Calculated properties

Q: What does DFT (r2SCAN) give for MgZn₅Se₂Te₄ (P3m1, #156) (under biaxial strain of +2.4% in the (0001) plane, other dimensions fixed)?
A: The electron effective mass is 0.14 electron masses.

Task: estimate the DFT (LDA) result for Sn₅Ge₃O₈ (P4mm, #99) (33% unlike-species pairs, P4mm ordering) (remark: doubtful: it includes the strain energy of another functional's geometry).
Answer: formation energy -1.4 eV per atom

Task: estimate the DFT (PBEsol) result for Sr₄Sb₂O (I4mm, #107).
Answer: elastic Debye temperature 251.4 K

Q: What does rVV10 give for Hf₂SnV₂S₁₀ (P3̄m1, #164) (remark: without LO-TO splitting)?
A: The highest zone-center phonon is 361 cm⁻¹.

Task: estimate the HSE12s result for CsCuBr2 (P4/nmm).
Answer: volume 33 Å³ per atom

Task: estimate the DFT (PBEsol) result for Ag₂Cu₂CrTe₄ (C2/m, #12).
Answer: calculated band gap 0.0 eV

Q: What does DFT (r2SCAN) give for CoNiSn₂ (P2₁/m, #11)?
A: The volume is 16 Å³ per atom.

Q: What does DFT (r2SCAN) give for ZrHf₂SiC₄ (R3m, #160)?
A: The calculated band gap is 0.0 eV.